We ran WC on SrCuGe (P-6m2, no. 187) (remark: doubtful) and found that its density of states within about 0.4 eV of the Fermi level is 0.577 states/eV per atom.
We ran LDA on Hf3Nb2Mo3C4 (P3m1) and found that its density of states within about 0.4 eV of the Fermi level is 0.719 states/eV per atom.
We ran GFN1-xTB (tight binding) on P substituting for S (next to 2 Mo and 1 W) in W2TiMoS8 (Pmm2) (1 in 32) and found that its density of states within about 0.4 eV of the Fermi level is 0.507 states/eV per atom.
We ran r2SCAN on Cr3Au5 (Cmmm, no. 65) (remark: not the ground state) and found that its density of states within about 0.4 eV of the Fermi level is 0.568 states/eV per atom, its spin polarisation near the Fermi level is 43.95 %, its shear modulus (Hill average) is 30.55 GPa, its Young's modulus (Hill average) is 84.66 GPa, its largest spin moment on one atom is 3.997 μB and its Poisson's ratio (Hill average) is 0.386.
We ran PBEsol on the point defect Ge_Si (next to 3 Ni and 6 Ti) in TiNiSi (P-62m, no. 189) (1 in 9) and found that its density of states within about 0.4 eV of the Fermi level is 0.667 states/eV per atom.
We ran rVV10 on the neutral point defect Zr_Hf (site 2 of 2) in Hf3Zr2S8Te2 (P-3m1, no. 164) (45-atom cell) and found that its density of states within about 0.4 eV of the Fermi level is 0.275 states/eV per atom.
When the point defect Co_Ni (site 2 of 3) in MgHf2Ni9 (C2/m, no. 12) (1 in 27) is calculated with r2SCAN, the density of states within about 0.4 eV of the Fermi level is 0.849 states/eV per atom, the spin polarisation near the Fermi level is -29.11 %, the net spin moment of the cell is 6.611 μB and the largest spin moment on one atom is 1.931 μB.
When a neutral Sn vacancy in Zr5Sn3S (P63/mcm) (36-atom cell) is calculated with HISS, the density of states within about 0.4 eV of the Fermi level is 0.416 states/eV per atom.
We ran r2SCAN on the neutral point defect In_Hf in HfPt4In (P21/m, no. 11) (24-atom cell) and found that its density of states within about 0.4 eV of the Fermi level is 0.416 states/eV per atom.
When the point defect Hf_Sc in ScZrTe (P4/nmm, no. 129) (1 in 8) is calculated with r2SCAN+SOC, the density of states within about 0.4 eV of the Fermi level is 0.643 states/eV per atom.
When the neutral point defect Al_Pt in Ba2Pt6AlP (R-3m, no. 166) (30-atom cell) is calculated with SOGGA, the density of states within about 0.4 eV of the Fermi level is 0.398 states/eV per atom.
When Sc substituting for Ca in CaAg2In2 (Fmmm) (1 in 6) is calculated with PBEsol, the density of states within about 0.4 eV of the Fermi level is 0.443 states/eV per atom.
When the point defect Sn_In in La2InBi5 (Cmmm, no. 65) (1 in 4) is calculated with r2SCAN+SOC, the density of states within about 0.4 eV of the Fermi level is 0.612 states/eV per atom.
When the neutral point defect V_Yb in YbPd (Pm-3m, no. 221) (32-atom cell) is calculated with PBEsol (remark: doubtful: the average over energy may be far from the value at the Fermi level itself, and can even change the other way), the density of states within about 0.4 eV of the Fermi level is 8.210 states/eV per atom.
We ran r2SCAN on Pd5AuCu4 (Amm2, no. 38) and found that its density of states within about 0.4 eV of the Fermi level is 0.783 states/eV per atom, its shear modulus (Hill average) is 45.23 GPa, its Young's modulus (Hill average) is 124.8 GPa, its Poisson's ratio (Hill average) is 0.380, its longitudinal speed of sound in a polycrystal is 4.442 km/s and its transverse speed of sound in a polycrystal is 1.957 km/s.
When Na substituting for Zr (next to 4 Nb, 4 Zn and 6 Zr) in Zr4NbZn3 (P4/mmm) (6.25% Na) is calculated with r2SCAN (remark: doubtful: this method may have relaxed the cell to another structure than the given one), the density of states within about 0.4 eV of the Fermi level is 0.780 states/eV per atom.
We ran BLYP on Ba2YAg3Bi4 (P-4m2, no. 115) and found that its density of states within about 0.4 eV of the Fermi level is 0.408 states/eV per atom.
When a neutral Fe-on-Cr antisite in Cr2FeGaN (P4/mmm) (30-atom cell) is calculated with r2SCAN+rVV10, the density of states within about 0.4 eV of the Fermi level is 0.689 states/eV per atom, the spin polarisation near the Fermi level is 0.47 %, the net spin moment of the cell is 43.57 μB and the largest spin moment on one atom is 2.510 μB.
When PdAu2In (I-4m2, no. 119) is calculated with r2SCAN+SOC, the density of states within about 0.4 eV of the Fermi level is 0.336 states/eV per atom.
We ran LDA on the point defect Li_Ag in BaAg2 (Cmmm, no. 65) (1 in 16) (remark: doubtful) and found that its density of states within about 0.4 eV of the Fermi level is 0.415 states/eV per atom.
We ran mBEEF on the neutral point defect N_i in Sc3O (P6322, no. 182) (24-atom cell) and found that its density of states within about 0.4 eV of the Fermi level is 1.022 states/eV per atom.
We ran SCAN+rVV10 on Fe3Co8Ni2 (C2/m) and found that its density of states within about 0.4 eV of the Fermi level is 0.727 states/eV per atom, its spin polarisation near the Fermi level is -62.67 % and its largest spin moment on one atom is 2.847 μB.
When Mg substituting for Ti (site 2 of 2) in Ti4InC2P (P-6m2) (1 in 16) is calculated with HISS, the density of states within about 0.4 eV of the Fermi level is 0.333 states/eV per atom.
When Co3In (Pm-3m) is calculated with MS0, the density of states within about 0.4 eV of the Fermi level is 0.821 states/eV per atom, the spin polarisation near the Fermi level is -63.25 % and the largest spin moment on one atom is 1.483 μB.